According to SCAN+rVV10, a neutral Pt vacancy in tetragonal Al4PtSi (P4/mmm) (24-atom simulation cell) has a density of electronic states g(E) within roughly 0.4 eV on either side of the Fermi level of 0.344 states/eV per atom. According to DFT (r2SCAN), a substitutional vanadium impurity at the Mo site in tetragonal Al4CuMo (P4/mmm) (1 of 4 replaced) has a substitution energy of -0.07 eV. At the hybrid DFT (HSE06) level, a neutral Pt antisite on the S site (site 3 of 3) in monoclinic Pt4S3Se4Te (Cm) (24-atom simulation cell) shows a calculated max. energy gap near E_F of 0.484 eV and a calculated highest occupied to lowest unoccupied eigenvalue gap of 0.484 eV. According to MACE-MPA-0 (machine-learned potential), triclinic BaIrO5 (P-1) has a G_VRH of 15.90 GPa, a Young's modulus (Voigt–Reuss–Hill average) of 41.71 GPa, a polycrystalline Poisson's ratio ν (Hill average) of 0.311, a longitudinal wave velocity of the polycrystalline aggregate of 3.035 km/s, a polycrystalline transverse sound velocity of 1.589 km/s and an elastic-constant Debye temperature T_D of 212.6 K. According to DFT (PBEsol), the monoclinic Ca2Cu2Sn(010) surface (C2/c) (5.6 Å thick film) has a surface energy per unit area of 0.80 J/m^2. At the DFT (PBEsol) level, monoclinic Au3In2Pd (C2/m) shows a ΔH_f of -0.20 eV atom⁻¹. At the DFT (r2SCAN) level, the tetragonal V4W3(001) surface (I4/mmm) (10.6 Å thick film) shows a surface energy per unit area of 4.01 J/m^2. According to OFR2, Ca3Ni2Sn4 (C2/m) has a density of electronic states g(E) within roughly 0.4 eV on either side of the Fermi level of 0.534 states/eV per atom. At the DFT (PBEsol) level, a neutral Zn antisite on the Mg site (site 2 of 2) in trigonal AlMg6Zn (P3m1) (72-atom simulation cell) shows a density of electronic states g(E) within roughly 0.4 eV on either side of the Fermi level of 0.397 states/eV per atom. At the DFT (r2SCAN) level, a neutral In vacancy in Ti3In (Pm-3n) (32-atom cell) shows a mean outward relaxation of the nearest neighbours around the defect of -0.038 Å and a maximum atomic displacement in the host lattice of 0.038 Å. According to MACE-MPA-0 (machine-learned potential), a neutral Sb vacancy in trigonal CdO6Sb2 (P-31m) (pure-element reservoirs, 27-atom supercell) has a defect formation energy of 12.37 eV. According to DFT (PBEsol), a substitutional C impurity at the As site (next to 2 B) in orthorhombic As3BGaIn (Imm2) (1 of 15 replaced) has a substitution energy of 1.73 eV.